First-principles data

diamond cubic Si, Mg interstitial (Mg_i), in its lowest form at each charge by HSE -> formation energy relative to the unstrained crystal at -1.5% hydrostatic volume strain, charge +1, Fermi energy at the valence band edge 114 meV, formation energy relative to the unstrained crystal at +1.5% hydrostatic volume strain, charge +1, Fermi energy at the valence band edge -111 meV, formation energy at -2% (001) biaxial strain relative to the unstrained crystal, charge state +1, Fermi level at the valence band maximum 232 meV, formation energy at +2% (001) biaxial strain relative to the unstrained crystal, charge state +1, Fermi level at the valence band maximum -103 meV, change in defect formation energy at -1% strain under uniaxial stress along [110], charge state +1, Fermi level at the VBM 108 meV, change in defect formation energy at +1% strain under uniaxial stress along [110], charge state +1, Fermi level at the VBM -32 meV
gas-phase reaction In(OtBu)3 → In(OH)(OtBu)2 + Me2C=CH2 by transition-state theory on r2SCAN-D4//PBE0-D3(BJ) (remark: not checked against measurements) -> log10 of the high-pressure-limit rate constant in s⁻¹ at 200 °C -10.1, log10 of the high-pressure-limit rate constant in s⁻¹ at 300 °C -5.7, log10 of the high-pressure-limit rate constant in s⁻¹ at 400 °C -2.7
otherwise hydrogen-terminated silicon (001)-(2×1) with one carbon atom in the nearest equivalent top site not bonded to the reaction site, reaction SiH2Cl2(g) → SiH2Cl* + Cl* (dissociative adsorption) at the two atoms of one dimer (bare Si and bare Si), 2.36 nm² cell by r2SCAN+rVV10 -> new Si-Si bond length in the product 2.33 angstrom, Cl–Si distance for the bond formed in the reaction, in the product 2.09 angstrom
near-interfacial nitrogen vacancy in the SiO2/GaN(1-100) system, 0.5 Å into the GaN from interface 1, total charge +1, reaction: the N vacancy + H2 → 2 H on its cations by HISS + transition-state theory with a kT/h prefactor (remark: one path at one site in one model; may include a change elsewhere in the stack; not checked against measurements) -> log10 of the reverse-reaction rate per second with zero-point vibrational energy correction, 125 °C -9.3, log10 of the reverse-reaction rate per second with zero-point vibrational energy correction, 400 °C 0.0
amorphous 5:1:3 indium-gallium-zinc oxide, O atom (bonded to 1 In, 1 Ga and 1 Zn; 3.18 Å from the defect) at interstitial H (charge +1; as a hydroxyl; nearest metals Zn at 2.3 Å, In at 2.6 Å, In at 2.7 Å, In at 2.7 Å and Zn at 3.0 Å) by r²SCAN (remark: such values missed their lab check; a learned potential made the glass) -> C_Q (e²qQ/h) of ¹⁷O 5.62 MHz, electric-field-gradient (EFG) asymmetry η 0.27
aqueous conversion of [NbO(C2H6O7P2)(OH)(H2O)2] (distorted octahedral, singlet, ligand bound by 2 phosphoryl O, protonated at alcohol O and phosphoryl O ×2) to [NbO(C2H6O7P2)(OH)(H2O)] (octahedral, singlet, ligand bound by 1 alcohol OH and 2 phosphoryl O, protonated at coordinated alcohol O and phosphoryl O ×2), balanced by liquid water; ligand, in any protonation state: 1-hydroxyethane-1,1-diphosphonate by LC-ωPBE-D3(BJ)/SMD//B3LYP-D4 with no outer waters (remark: not checked against measurements) -> ΔG⦵ at 25 °C 5.8 kJ mol⁻¹
InGaZnO4 in a low-density amorphous state at 5.24 g/cm³, O atom (bonded to 2 Ga and 1 Zn at 1.83 to 1.92 Å), defect-free, quenched sample 2 by LAK on r2SCAN geometries (remark: such values missed their lab check; a learned potential made the glass) -> C_Q (e²qQ/h) of ¹⁷O 5.02 MHz
CH3CH* → CH3* + CH* on Ru(10-15) by r2SCAN+rVV10//rev-vdW-DF2 (remark: not checked against measurements) -> reaction energy E_rxn, non-interacting separate adsorbates -0.77 eV
*SiHI → *SiI + *H on the Ni/Si-terminated NiSi(111) facet by optB88-vdW//rev-vdW-DF2 (remark: the same calculation in rev-vdW-DF2 missed its lab check; the saddle has no imaginary mode on a rigid slab) -> activation barrier relative to the adsorbed reactant 0.57 eV
a-Al3O3N, reaction Al-N + H2O → Al-OH + H-N of one molecule with one Al-N bond, at one 1.82 Å bond picked as typical, with the attacked Al bonded to 2 O and 2 N, and the leaving N to 4 Al at angles of 106°, 115° and 127° to the bond, at the transition state by r2SCAN+rVV10 (remark: a learned potential made the glass; other bonds change too; the attacked bond doesn't fully break) -> magnitude of the imaginary frequency with all other glass atoms fixed 885 cm-1, d(Al–N) between the attacked and leaving atoms 1.86 angstrom, Al···O separation of the attacked centre and the guest molecule's O 2.47 angstrom, interatomic distance between the reacting molecule's O and the migrating H 1.17 angstrom, d(N_leaving–H_transferred) 1.33 angstrom
amorphous 4:2:3 indium-gallium-zinc oxide, O atom (neighbours Zn at 2.05 Å (which has 4 O), In at 2.14 Å (5 O), In at 2.17 Å (6 O), In at 2.27 Å (5 O); 2.54 Å from the defect) at an O vacancy (charge 0; the missing O was bonded to 3 In and 1 Zn; nearest metals In at 1.7 Å, In at 2.1 Å, Zn at 2.4 Å, In at 2.7 Å and Zn at 3.1 Å), 1 eV broadening, energy scale calibrated to ZnO's measured peak by LAK with a full core hole on r2SCAN geometries (remark: such values missed their lab check; a learned potential made the glass; it may ionize in a larger cell) -> rising-edge energy at 0.25 Mb in the O K-edge absorption spectrum 531.25 eV, center of mass of the O K-edge XAS spectrum between 528 and 548 eV 538.27 eV, 1st peak energy in O K-XANES (of 3 peaks) 533.3 eV, O K-edge XAS peak position (peak 2 of 3) 539.1 eV, energy of the 3rd of 3 absorption maxima at the oxygen K edge 541.9 eV
reaction MoH2(cyclo[CCHCHCHCH])(Cp)* → MoH2(Cp)* + cyclo[CCHCHCHCH]* on Mo(111) by optB88-vdW//rev-vdW-DF2 (remark: the same calculation in rev-vdW-DF2 missed its lab check) -> activation barrier relative to the adsorbed reactant 0.47 eV
SiFCH3 adsorbed on Si/Ti-terminated Ti5Si3(0001) by rev-vdW-DF2 (remark: the program warned about an electronic state) -> adsorbate Si–F bond length 1.80 angstrom
gas-phase dissociation Ta(NtBu)F3 → Ta(NtBu)F2 + F by B2GP-PLYP-D3(BJ)//ωB97X-D3(BJ) (remark: not checked against measurements) -> bond dissociation energy at 0 K 6.50 eV
amorphous In-Ga-Zn oxide (In:Ga:Zn = 5:1:6), Zn atom (bonded to 5 O; to 4 O without the defect; 3.63 Å from the defect) at an O vacancy (charge 0; the missing O was bonded to 1 In and 3 Zn; nearest metals In at 1.5 Å, Zn at 1.5 Å, Zn at 2.4 Å, Zn at 2.9 Å and In at 3.5 Å) by r²SCAN (remark: such values missed their lab check; a learned potential made the glass; it may ionize in a larger cell) -> C_Q(⁶⁷Zn) 15.4 MHz, electric-field-gradient (EFG) asymmetry η 0.29
bulk solid MoF6, molecular crystal, space group Pnma, 4 formula units per primitive cell by rev-vdW-DF2 (remark: this method missed its lab check on differences between like compounds; probably too high, as the crystal has no thermal expansion or disorder; the volume may be wrong, to judge by measurements) -> sublimation entropy ΔS_sub at 298 K and 1 bar 152 J/(mol K)
wurtzite AlN (space group P6_3mc), Y–vacancy complex (Y_Al–V_Al), net spin 3 μB at charge 0 and 2 μB at charge -1 by HSE06 + one-dimensional multiphonon theory (remark: the spin is unsure; other routes probably dominate; depends on where the coupling is taken; such values missed their lab check badly, and real capture can be far faster) -> hole capture cross section by direct multiphonon emission at 300 K for the defect in charge state -1 1.5e-18 cm², hole capture cross section by direct multiphonon emission at 150 K for the defect in charge state -1 1.5e-18 cm², hole capture cross section by direct multiphonon emission at 450 K for the defect in charge state -1 2.5e-18 cm², direct multiphonon rate coefficient for hole capture at T = 300 K into the defect with initial charge q = -1 1.4e-11 cm³/s, thermal activation energy of σp near 300 K, hole capture by the defect in charge state -1 0.02 eV
aniline adsorbed on a free monolayer of MoS2, with one top S in 16 missing, coverage 0.72 per nm², intact by RPBE-D3//r2SCAN+rVV10 (remark: not checked against measurements) -> adsorption energy E_ads (negative = exothermic) -0.67 eV
Si2CN4 (space group Aea2), interstitial F by G₀W₀@r2SCAN + r2SCAN relaxation energies (remark: a lower state may be missing; the guest may have taken a host atom's site; the host's gap may be too narrow; not converged with the cell's size; not checked against measurements) -> ε(0/−) − Ev 1.60 eV
bare Cu(111) slab, tricarbonyl(2,3-dimethylbutadiene)ruthenium adsorbed on a full inhibitor layer of butylphosphonic acid (bound by BuPO3H2 → PC4H10O3* + ½ H2; 5.4 per nm²), less one molecule per cell,, 1.48 nm² cell, gas at 10 Pa by transition-state theory on rev-vdW-DF2//r2SCAN+rVV10 (remark: not checked against measurements; the reference layer relaxed to a lower form; with estimated vibrations) -> base-10 logarithm of the equilibrium fractional coverage of the intact adsorbate at 250 °C, without reactions -11.8
(N2)_i in amorphous In–Ga–Zn–O (In:Ga:Zn = 2:2:1), charge 0, as an N2 molecule, with N bonded to no metal, and N bonded to no metal by r²SCAN (remark: a learned potential made the glass) -> nitrogen–nitrogen bond length 1.095 angstrom, highest local vibrational mode frequency of the defect (harmonic, frozen host) 2367 cm-1, mean atoms-in-molecules (AIM) charge of that nitrogen -0.06 e
amorphous 4:1:1 indium-gallium-zinc oxide, O atom (bonded to 2 In and 1 Ga; 3.55 Å from the defect) at an O vacancy holding two H (charge +2; as one H on metal and a hydroxyl; the missing O was bonded to 4 In; nearest metals In at 2.1 Å, In at 2.2 Å, In at 2.3 Å, In at 2.7 Å and In at 3.6 Å) by r²SCAN (remark: not checked against measurements; a learned potential made the glass; includes a lasting rearrangement of the glass; without the cell's charged background, about 0.2 eV higher per unit of positive charge; with the core hole its sign may differ) -> O 1s binding energy shift in the initial-state approximation, relative to the O mean in the pristine film 0.40 eV, O 1s BE shift (initial state only, same atom, defective minus pristine) -0.02 eV
hydroxylated m-HfO2(-111) with terminal and bridging OH coverages of 2.3 and 2.3 nm⁻², surface Hf atom (bonded to 6 O, and to Ru of the adsorbate; 1.9 Å below the adsorbate-free surface's top heavy atom) beside the adsorbed product of the step O-H* + RuCp2 → O-Ru(C5H5)* + CpH, coverage 0.76 per nm² by PBEsol ΔSCF on r2SCAN+rVV10 geometries (remark: its lab check passed, but had no case like this; its calibration, in a metal, may not carry over; the product may have lower forms; less sure for a transition metal in a compound) -> binding energy Eb of the hafnium 4f7/2 level with respect to the vacuum level of the surface without adsorbates (calibrated to one measured line) 20.67 eV
amorphous 3:1:2 indium-gallium-zinc oxide, In atom (bonded to 5 O at 2.14 to 2.24 Å), defect-free, quenched sample 1 by r2SCAN with semicore states (remark: such values missed their lab check, which had only other elements; a learned potential made the glass) -> nuclear quadrupole interaction constant C_Q(¹¹⁵In) 253 MHz